Simulation summary

According to r2SCAN, V12CrSi3 (space group Pmmm) (remark: the magnetic order is undecided) has a maximum magnetic moment on an individual atom of 1.17 μB, a saturation magnetization of 0.06 T, a magnitude of the spin polarization at the Fermi level of 14 % and a FM stabilisation energy against the most favourable competing order of 8 meV per magnetic atom.
At the r2SCAN level, Mo6Co7 intermetallic (space group R-3m) (remark: the magnetic order is undecided) shows a maximum magnetic moment on an individual atom of 1.91 μB, a saturation magnetization of 0.81 T, a magnitude of the spin polarization at the Fermi level of 13 % and a FM stabilisation energy against the most favourable competing order of 3 meV per magnetic atom.
At the r2SCAN+U level, CuZn2(AsO4)2 (space group P-1) shows a maximum magnetic moment on an individual atom of 0.69 μB, a saturation magnetization of 0.00 T and a FM stabilisation energy against the most favourable competing order of -1 meV per magnetic atom.
At the r2SCAN level, W3Mn20C6 (space group R-3m) (remark: the magnetic order is undecided) shows a maximum magnetic moment on an individual atom of 2.94 μB, a saturation magnetization of 0.00 T, a magnitude of the spin polarization at the Fermi level of 0.00 % and a FM stabilisation energy against the most favourable competing order of -36 meV per magnetic atom.
According to r2SCAN+U, the magnesium vanadium oxide MgV2O5 (space group Cmcm) has a maximum magnetic moment on an individual atom of 0.70 μB, a saturation magnetization of 0.00 T and a FM stabilisation energy against the most favourable competing order of -3.2 meV per magnetic atom.
At the r2SCAN+D4 level, niobium ditelluride (space group P6_3mc) (remark: the magnetic order is undecided) shows a maximum magnetic moment on an individual atom of 0.64 μB, a saturation magnetization of 0.00 T, a magnitude of the spin polarization at the Fermi level of 0.00 % and a FM stabilisation energy against the most favourable competing order of 0.0 meV per magnetic atom.
According to r2SCAN, Sc3Fe2Si3 (space group Cmcm) has a maximum magnetic moment on an individual atom of 1.81 μB, a saturation magnetization of 0.00 T, a magnitude of the spin polarization at the Fermi level of 0.00 % and a FM stabilisation energy against the most favourable competing order of -85 meV per magnetic atom.
According to r2SCAN, SmMn2O5 mullite (remark: 4f moments left out) has a maximum magnetic moment on an individual atom of 3.15 μB, a saturation magnetization of 0.00 T and a FM stabilisation energy against the most favourable competing order of -27 meV per magnetic atom.
At the r2SCAN level, MnGaAl2 intermetallic (space group I4/mmm) shows a maximum magnetic moment on an individual atom of 3.19 μB, a saturation magnetization of 0.00 T, a magnitude of the spin polarization at the Fermi level of 0.00 % and a FM stabilisation energy against the most favourable competing order of -95 meV per magnetic atom.
At the r2SCAN+U level, Zn3Ni4Sb2O12 (space group C2/c) shows a maximum magnetic moment on an individual atom of 1.68 μB, a saturation magnetization of 0.00 T and a FM stabilisation energy against the most favourable competing order of -1 meV per magnetic atom.
At the r2SCAN level, BaGdCuO2(BO3) (space group P4bm) (remark: the magnetic order is undecided) shows a maximum magnetic moment on an individual atom of 6.90 μB, a saturation magnetization of 0.00 T and a FM stabilisation energy against the most favourable competing order of -40 meV per magnetic atom.
At the r2SCAN+U level, the lithium nickel titanium oxide Li5Ni3Ti2O10 (space group P-1) (remark: the magnetic order is undecided) shows a maximum magnetic moment on an individual atom of 1.63 μB, a saturation magnetization of 0.33 T and a FM stabilisation energy against the most favourable competing order of 0.0 meV per magnetic atom.